DFT results

orthorhombic Br5In2MgTl (space group Cmc21, No. 36) / r2SCAN+rVV10 / average QTAIM charge of Tl 0.63 e / average QTAIM charge of Mg 1.71 e / average QTAIM charge of In 0.71 e / average QTAIM charge of Br -0.75 e
rhombohedral La2Mg16Pd (space group R3m, No. 160) / r²SCAN / atomic volume 23.9 A^3/atom
monoclinic Ag2CeS4Tl2 (space group C2/m, No. 12) / r2SCAN+rVV10 / atomic volume 24.0 A^3/atom
hexagonal GdS2Tl (space group P63/mmc, No. 194) / r2SCAN+rVV10 / energy separation to the next valence band of the same spin 0.68 eV